Calculations on Pt2Ni2Cu5Al (C2) with EAM (force field) (remark: without LO-TO splitting) yield a highest-frequency Γ mode without LO–TO splitting of 331 cm⁻¹.
Calculations on Ag3Al5 (P4/mmm) with PET-OMat-S (machine-learned potential) (remark: without LO-TO splitting) yield a highest-frequency Γ mode without LO–TO splitting of 301 cm⁻¹.
Calculations on YPt2Pd3 (R-3m) with GGA-PBEsol (remark: without LO-TO splitting) yield a highest-frequency Γ mode without LO–TO splitting of 212 cm⁻¹.
With SevenNet-0 (machine-learned potential), we obtain for Ti4SiC2Sb (P-6m2) (remark: without LO-TO splitting) a highest-frequency Γ mode without LO–TO splitting of 520 cm⁻¹.
Calculations on YTiNbIr2 (I-4m2) with GGA-PBEsol (remark: without LO-TO splitting) yield a highest-frequency Γ mode without LO–TO splitting of 288 cm⁻¹.
With GGA-PBEsol, we obtain for MgPt4Pd4 (I4/mmm) (remark: without LO-TO splitting) a highest-frequency Γ mode without LO–TO splitting of 287 cm⁻¹.
Calculations on Ag5Cu (P-3m1) with GGA-PBEsol (remark: without LO-TO splitting) yield a highest-frequency Γ mode without LO–TO splitting of 211 cm⁻¹.
Calculations on Cs2RbI3 (Immm) with GGA-PBEsol (remark: without LO-TO splitting) yield a highest-frequency Γ mode without LO–TO splitting of 71 cm⁻¹.
With GGA-PBEsol, we obtain for Sc2CrF8 (C2/m) (remark: without LO-TO splitting) a highest-frequency Γ mode without LO–TO splitting of 587 cm⁻¹.
Calculations on La2YNi2B2N3 (I4/mmm) with GGA-PBEsol (remark: without LO-TO splitting) yield a highest-frequency Γ mode without LO–TO splitting of 1003 cm⁻¹.
With PET-OMat-S (machine-learned potential), we obtain for PtGaSi (P4/nmm) (remark: without LO-TO splitting) a highest-frequency Γ mode without LO–TO splitting of 298 cm⁻¹.
Calculations on Co4PdAl5 (P4/mmm) with GGA-PBEsol (remark: without LO-TO splitting) yield a highest-frequency Γ mode without LO–TO splitting of 412 cm⁻¹.
Calculations on TiPtO4 (I41md) with MACE-MPA-0+D3(BJ) (machine-learned potential) (remark: without LO-TO splitting) yield a highest-frequency Γ mode without LO–TO splitting of 721 cm⁻¹.
With PET-MAD-S 1.6 (machine-learned potential), we obtain for ordered AlAs0.5Sb0.5 (Pmc21) (remark: without LO-TO splitting) a highest-frequency Γ mode without LO–TO splitting of 353 cm⁻¹.
With r²SCAN, we obtain for Co2CuAl3 (P4/mmm) (remark: without LO-TO splitting) a highest-frequency Γ mode without LO–TO splitting of 395 cm⁻¹.
Calculations on Na2AgCl3 (I4/mmm) with AM05 (remark: without LO-TO splitting) yield a highest-frequency Γ mode without LO–TO splitting of 186 cm⁻¹.
With PET-OMAD-S (machine-learned potential), we obtain for BaZrP2 (R-3m) (remark: without LO-TO splitting) a highest-frequency Γ mode without LO–TO splitting of 301 cm⁻¹.
With PET-OMAD-S (machine-learned potential), we obtain for Ca4IrCu (C2/c) (remark: without LO-TO splitting) a highest-frequency Γ mode without LO–TO splitting of 239 cm⁻¹.
With GGA-PBEsol, we obtain for Fr4OCl2 (I4/mmm) (remark: without LO-TO splitting) a highest-frequency Γ mode without LO–TO splitting of 185 cm⁻¹.
With GGA-PBEsol, we obtain for SrZnGa (Imm2) (remark: without LO-TO splitting) a highest-frequency Γ mode without LO–TO splitting of 174 cm⁻¹.
With GGA-PBEsol, we obtain for CoNiCu4 (Cm) (remark: without LO-TO splitting) a highest-frequency Γ mode without LO–TO splitting of 282 cm⁻¹.
Calculations on TaNi4Al5 (P4/mmm) with GGA-PBEsol (remark: without LO-TO splitting) yield a highest-frequency Γ mode without LO–TO splitting of 364 cm⁻¹.
Calculations on MgZrTiO5 (C2/m) with rigid-ion Morse (force field) (remark: without LO-TO splitting) yield a highest-frequency Γ mode without LO–TO splitting of 1028 cm⁻¹.
With SevenNet-l3i5 (machine-learned potential), we obtain for Ca5Mg (P4/mmm) (remark: doubtful: it relaxed to a cell whose proportions differ from the given one's by over 8%; without LO-TO splitting) a highest-frequency Γ mode without LO–TO splitting of 182 cm⁻¹.
Calculations on Ba2IrAuGe (P4/nmm) with GGA-PBEsol (remark: without LO-TO splitting) yield a highest-frequency Γ mode without LO–TO splitting of 216 cm⁻¹.
With PET-MAD-S 1.6 (machine-learned potential), we obtain for Sr2Ag6Sn (P-3m1) (remark: without LO-TO splitting) a highest-frequency Γ mode without LO–TO splitting of 148 cm⁻¹.
With PET-OMat-S (machine-learned potential), we obtain for Cu3Al4 (R3m) (remark: without LO-TO splitting) a highest-frequency Γ mode without LO–TO splitting of 331 cm⁻¹.
With GGA-PBEsol, we obtain for Pt3S2Se2Te2 (Cm) (remark: without LO-TO splitting) a highest-frequency Γ mode without LO–TO splitting of 326 cm⁻¹.
With GGA-PBEsol, we obtain for Rb2NaP (P63/mmc) (remark: without LO-TO splitting) a highest-frequency Γ mode without LO–TO splitting of 169 cm⁻¹.
Calculations on Co3Ni (Pmmn) with MEAM (force field) (remark: without LO-TO splitting) yield a highest-frequency Γ mode without LO–TO splitting of 301 cm⁻¹.
With GGA-PBEsol, we obtain for MoRu2Ni2 (I4mm) (remark: without LO-TO splitting) a highest-frequency Γ mode without LO–TO splitting of 254 cm⁻¹.
Calculations on InGa3AlP5 (Imm2) with PET-MAD-S 1.6 (machine-learned potential) (remark: without LO-TO splitting) yield a highest-frequency Γ mode without LO–TO splitting of 450 cm⁻¹.